{"formula": "LiRb₂Cl₃", "sg": "Immm", "xc": "a learned potential, on a structure that the potential relaxed and DFT didn't", "V_MLIP (MLIP-relaxed geometry, not DFT-relaxed) [Å³/atom]": 29.31, "ΔEf with both energy and relaxation from an ML potential instead of DFT [eV/atom]": -2.154, "machine-learned force field energy above the hull of competing phases (MLFF-optimised geometry, not optimised by DFT) [meV per atom]": 61}
{"formula": "RhPd₃O₇", "sg": "P1̄", "xc": "a learned potential, on a structure that the potential relaxed and DFT didn't", "V_MLIP (MLIP-relaxed geometry, not DFT-relaxed) [Å³/atom]": 10.67, "ΔEf with both energy and relaxation from an ML potential instead of DFT [eV/atom]": -0.440, "machine-learned force field energy above the hull of competing phases (MLFF-optimised geometry, not optimised by DFT) [meV per atom]": 123}